r2SCAN+rVV10 gives ZnSnP2 [P31m] a shear modulus G of 42 GPa and a Young's modulus (Y) of 106 GPa.
r²SCAN gives Zr4Mn3Fe3Si2 [P-6m2] a maximum local magnetic moment of 2.85 μB, a volume magnetization μ0M of 0.35 T, an unsigned degree of spin polarisation at EF of 0.00 % and an energy by which FM order is favored over the best competing order of -45 meV per magnetic atom.
r2SCAN+rVV10 gives monoclinic Cs₄Bi₂S [C2/m, no. 12] a density ρ of 5.31 g/cm^3, a decomposition energy (negative if stable) of 78 meV/atom, an atomization energy per atom of 2.39 eV atom⁻¹ and a density of states at the Fermi level of 0.10 per eV per atom.
r²SCAN predicts that tetragonal ordered Ba₀.₅Sr₀.₅F₂ [P4/mmm, no. 123] has a calculated Eg of 7.14 eV.